According to r2SCAN+rVV10, Be-Sn co-doped h-BN-like AlN (12.5% Be, 12.5% Sn of cation sites), constrained to be planar (stress-free, one quasi-random Al36Be6Sn6N48 cell) has an effective coordination number of N of 4.1 and a mean bond length of N of 1.929 Å.
At the r2SCAN+rVV10 level, Ca-Zr co-doped h-BN-like AlN (8.33% Ca, 8.33% Zr of cation sites), constrained to be planar (clamped to the wurtzite phase's (0001) plane at -2% biaxial strain, one quasi-random Al40Ca4Zr4N48 cell) shows an effective coordination number of N of 3.1 and a mean bond length of N of 1.817 Å.
According to r2SCAN+rVV10, layered hexagonal (held flat) GaN with Mg on 8.33% of the cation sites and Zr on 8.33% of the cation sites (clamped to the wurtzite phase's (0001) plane at 0% biaxial strain, one quasi-random Ga40Mg4Zr4N48 cell) has an effective coordination number of N of 3.2 and a mean bond length of N of 1.880 Å.